DFT results

crystal & space group & system & functional & remark & result \\
\hline
orthorhombic Zr$_3$WRu$_2$Si$_3$ & Amm2, No. 38 & (100)-plane biaxial strain: +1.5%, cell clamped out of plane & MACE-MPA-0 (machine-learned potential) & - & energy relative to the unstrained cell 9.569 meV/atom; mean in-plane stress, positive in tension 6.069 GPa \\
tetragonal NaLaSn$_2$O$_6$ & I$\bar{4}$2m, No. 121 & (110)-plane biaxial strain: +2% & MACE-MPA-0 (machine-learned potential) & - & energy relative to the unstrained cell 9.097 meV/atom; mean in-plane stress, positive in tension 5.297 GPa \\
ilmenite TiFeO3 & R-3 & +2.25% shear strain between [1-100] and [0001] & PET-OMat-S (machine-learned potential) & - & energy relative to the unstrained cell 0.478 meV/atom; shear stress 0.672 GPa \\
monoclinic Fe$_5$Pt$_3$Ni$_4$ & Pm, No. 6 & (001)-plane biaxial strain: +1.2% & EAM (force field) & - & energy relative to the unstrained cell 2.983 meV/atom; mean in-plane stress, positive in tension 2.930 GPa \\
Co3NiSi8 & C2/m & -0.5% biaxial strain in the (001) plane & GFN1-xTB (tight binding) & - & energy relative to the unstrained cell 0.318 meV/atom; mean in-plane stress, positive in tension -0.774 GPa \\
hexagonal MnCo & P$\bar{6}$m2, No. 187 & +3% strain applied along the [0001] axis & MEAM (force field) & - & energy relative to the unstrained cell 5.806 meV/atom; uniaxial stress, positive in tension 5.401 GPa \\
orthorhombic ordered Ge$_{0.5}$Si$_{0.5}$O$_2$ & Cmmm, No. 65 & (001)-plane biaxial strain: +0.8% & SevenNet-l3i5 (machine-learned potential) & - & energy relative to the unstrained cell 1.432 meV/atom; mean in-plane stress, positive in tension 3.204 GPa \\
rhombohedral Li$_2$NbOsO$_6$ & R3, No. 146 & (0001)-plane biaxial strain: +2.4%, cell clamped out of plane & SevenNet-0 (machine-learned potential) & - & energy relative to the unstrained cell 9.023 meV/atom; mean in-plane stress, positive in tension 5.454 GPa \\
monoclinic InGaO$_3$ & Cm, No. 8 & -1.5% strain applied along the [010] axis & PBE+D3 & - & energy relative to the unstrained cell 1.847 meV/atom; uniaxial stress, positive in tension -3.181 GPa \\
hexagonal graphite (carbon) & - & (0001)-plane biaxial strain: -1% & LDA & - & energy relative to the unstrained cell 7.611 meV/atom; mean in-plane stress, positive in tension -13.84 GPa \\
hexagonal ordered Ta$_{0.4}$Nb$_{0.6}$N & P$\bar{6}$m2, No. 187 & (0001)-plane biaxial strain: -2.25% & r2SCAN & - & energy relative to the unstrained cell 28.64 meV/atom; mean in-plane stress, positive in tension -19.58 GPa \\
orthorhombic AgCuSe (copper silver selenide) & Cmcm, No. 63 & strained +5.4% in shear between [001] and [100] & PBEsol+U & - & energy relative to the unstrained cell 2.150 meV/atom; shear stress 0.674 GPa \\
hexagonal BAs (boron arsenide) & P6$_3$/mmc, No. 194 & (0001)-plane biaxial strain: +0.5% & LDA & - & energy relative to the unstrained cell 1.220 meV/atom; mean in-plane stress, positive in tension 2.321 GPa \\
orthorhombic Pb$_2$HfSnO$_6$ & Pmm2, No. 25 & +1.6% strain applied along the [100] axis & PET-OMAD-S (machine-learned potential) & - & energy relative to the unstrained cell 2.204 meV/atom; uniaxial stress, positive in tension 3.173 GPa \\
hexagonal Ta$_2$VN$_3$ & P$\bar{6}$, No. 174 & +0.8% strain applied along the [1$\bar{1}$00] axis & PBEsol & - & energy relative to the unstrained cell 0.869 meV/atom; uniaxial stress, positive in tension 3.277 GPa \\
AuTe2I & Pmma & +1.2% biaxial strain in the (001) plane & r2SCAN & - & energy relative to the unstrained cell 1.821 meV/atom; mean in-plane stress, positive in tension 0.741 GPa \\
GaAlAsSb & Pmm2 & -1% biaxial strain in the (001) plane & SevenNet-0+D3(BJ) (machine-learned potential) & - & energy relative to the unstrained cell 1.051 meV/atom; mean in-plane stress, positive in tension -0.666 GPa \\
orthorhombic ordered NiGe$_{0.5}$Si$_{0.5}$ & Pmn2$_1$, No. 31 & (001)-plane biaxial strain: +3% & PBE & doubtful & energy relative to the unstrained cell 14.46 meV/atom \\
trigonal YInAlN$_3$ & P3m1, No. 156 & (0001)-plane biaxial strain: -2% & PBEsol & - & energy relative to the unstrained cell 13.29 meV/atom; mean in-plane stress, positive in tension -9.116 GPa \\
rutile-type vanadium(II) fluoride & - & (001)-plane biaxial strain: +0.5% & MACE-MPA-0 (machine-learned potential) & - & energy relative to the unstrained cell 0.215 meV/atom; mean in-plane stress, positive in tension 0.513 GPa \\
CdZn2S2Se & I-4m2 & -1% uniaxial strain along [100] & PBEsol & - & energy relative to the unstrained cell 0.544 meV/atom; uniaxial stress, positive in tension -0.745 GPa \\
BaSrHf2O6 & P4/mmm & -0.8% biaxial strain in the (001) plane & PET-MAD-S 1.6 (machine-learned potential) & - & energy relative to the unstrained cell 2.290 meV/atom; mean in-plane stress, positive in tension -3.279 GPa \\
orthorhombic Ag$_2$CuSn & Pmm2, No. 25 & (001)-plane biaxial strain: -1% & MACE-MPA-0 (machine-learned potential) & - & energy relative to the unstrained cell 0.958 meV/atom; mean in-plane stress, positive in tension -0.865 GPa \\
Mo2ReS3Se3 & - & sheet, -1% biaxial strain in its plane & MACE-MPA-0 (machine-learned potential) & - & energy relative to the unstrained cell 3.553 meV/atom; mean in-plane stress, positive in tension -1.879 N/m \\